First-principles data

1. H–Si(100)(2×1) with one Si–H bond per dimer atom, band of the symmetric Al-C stretch of CH3 bonded to Al (mixed with the rock of CH3 bonded to Al; one mode per cell) at the reacting site after the step Si-H* + AlMe3 → Si-AlMe2* + CH4, 1.2 nm² surface cell: rev-vdW-DF2 (remark: the product may have lower forms) avg. bond length (stretching bonds) 1.964 angstrom
2. β-Si3N4(0001) surface terminated with 6.0 NH2 and 6.0 NH per nm², band of the C-C stretch of CH3 bonded to C (mixed with the rock of CH3 bonded to C; one mode per cell) at the reacting site after the step N-H* + Hf(NEtMe)4 → N-Hf(NEtMe)3* + HNEtMe, 1.5 nm² surface cell: r²SCAN+rVV10 (remark: the product may have lower forms) avg. bond length (stretching bonds) 1.530 angstrom, Cartesian spring constant between the bonded atoms along the internuclear axis 16.8 eV/Å², share of the assigned vibration in the band 27 %
3. hydroxylated (-111)-oriented monoclinic HfO2 surface with 2.3 × 10¹⁴ terminal and 2.3 × 10¹⁴ bridging OH per cm², band of the antisymmetric C-H stretch of CH3 bonded to C (2 modes per cell) at the reacting site after the step OH* + EtSH → SEt* + H2O, 1.3 nm² surface cell: rev-vdW-DF2 (remark: the product may have lower forms) avg. bond length (stretching bonds) 1.103 angstrom
4. hydroxylated α-Al2O3(0001) (15.3 bridging OH/nm²), band of the symmetric Mo-F stretch of F bonded to Mo (mixed with the bend of OH bonded to two Al; one mode per cell) at the reacting site after the step O-H* + O-MoF5* → (O)2MoF4* + HF (earlier: MoF6 binds at O-H and loses F as HF), 1.4 nm² surface cell: r²SCAN+rVV10 (remark: the product may have lower forms) avg. bond length (stretching bonds) 1.881 angstrom, Cartesian spring constant between the bonded atoms along the internuclear axis 18.7 eV/Å²
5. α-cristobalite SiO2(101) with 4.9 single silanols per nm², band of the Si-O stretch of OH bonded to Hf and Si (mixed with the motion of the slab's own bonds; one mode per cell) at the reacting site before the step O-HfCl3* + H2S → O-HfCl2(SH)* + HCl (earlier: HfCl4 binds at O-H and loses Cl as HCl), 1.6 nm² cell: rev-vdW-DF2 avg. bond length (stretching bonds) 1.688 angstrom
6. H–Ge(100)(2×1) with one Ge–H bond per dimer atom, band of the N-C stretch of CH3 bonded to N (mixed with the C-C stretch of CH3 bonded to C; skeletal bend at Hf bonded to Ge and three N; the lower in wavenumber of 2 such; 3 modes per cell) at the reacting site after the step Ge-H* + Hf(NEtMe)4 → Ge-Hf(NEtMe)3* + HNEtMe, 1.3 nm² surface cell: r²SCAN+rVV10 (remark: the product may have lower forms) avg. bond length (stretching bonds) 1.453 angstrom, Cartesian spring constant between the bonded atoms along the internuclear axis 19.2 eV/Å², share of the assigned vibration in the band 32 %